1. WC-type niobium nitride(11$\bar{2}$0) slab, film thickness 4.4 Å: GGA-PBEsol surface energy γ 3.25 J/m^2
2. L12 LaPb$_3$(111) slab (space group Pm$\bar{3}$m), film thickness 11.5 Å: revPBE surface energy γ 0.43 J/m^2
3. CsKBr$_2$(11$\bar{2}$0) slab (space group P$\bar{3}$m1), film thickness 4.7 Å: GGA-PBEsol IP 6.17 eV
4. HfZrSe$_2$Te$_2$ (space group P3m1): GGA-PBEsol (remark: doubtful: the k-mesh, or the interpolation on it, may be too coarse) average DOS within approximately ±0.4 eV of the Fermi level 0.243 states/eV per atom